crystal	space group	case	theory	remark	result
LaAuSi	I-4m2	-	vdW-DF2	-	electronic DOS in a window of about ±0.2 eV centered on the Fermi energy 0.708 states/eV per atom
BeZn2STe2	Imm2	-	r2SCAN	-	mean clamped-ion dielectric constant 6.909; mean long-wavelength refractive index 2.628
Au4S4IBr3	P1	-	HSE06+D3(BJ)	doubtful	hole effective mass (harmonic mean over directions) 1.488 m_0
Ba2In2O5	C2/m	-	r2SCAN	-	lowest optical phonon frequency at Γ (imaginary shown as negative) 83.87 1/cm; directionally averaged lattice thermal conductivity κL at 300 K 2.984 W/m·K; isotopically pure lattice thermal conductivity κ_pure at 300 K, averaged over x, y and z 2.987 W/m·K
ordered GeS0.5Te0.5	Pmn21	-	DSH	-	calculated VBM–CBM gap 0.76 eV
ScCu2GaO4	P-3m1	-	PBEsol	-	calculated VBM–CBM gap 1.05 eV
MoRh	P-6m2	-	r2SCAN	-	calculated density 11.32 g/cc; mean nearest-neighbor separation 2.724 Å; unit cell dimension a 2.762 Å; c-axis length 4.417 Å; mean Mo-site bond distance (CN = 12) 2.743 Å
Li3InAl2S6	I-4	on the lattice of Li3InAl2Se6	r2SCAN	-	lowest optical phonon frequency at Γ (imaginary shown as negative) 60.54 1/cm; mean clamped-ion dielectric constant 4.043; mean long-wavelength refractive index 2.011; double refraction (ne − no) 0.071
TaRhSn	F-43m	-	PET-MAD-S 1.6+D3(BJ) (machine-learned potential)	-	atomic volume 19.2 Å³ per atom
Zr2NbIr	Ama2	-	PBEsol	-	Debye temperature ΘD from the average sound velocity 263.0 K
CsNaZnO2	C2/c	-	PBEsol	-	enthalpy of formation -1.37 eV per atom
KGaGeSeS3	P1	-	HSE06	-	lowest optical phonon frequency at Γ (imaginary shown as negative) 53.51 1/cm
Ba4FeCoO6	C2/m	-	r2SCAN	doubtful	hole effective mass (harmonic mean over directions) 0.691 m_0
PtAgCu6	P4/mmm	-	MACE-MPA-0 (machine-learned potential)	-	atomic volume 13.3 Å³ per atom
Li2SiSSe2	Imm2	-	r2SCAN	-	atomic volume 21.3 Å³ per atom
Ti3Mg2	R-3m	-1.6% biaxial strain in the (0001) plane	PBEsol	-	magnetic moment per atom 0.38 μB per atom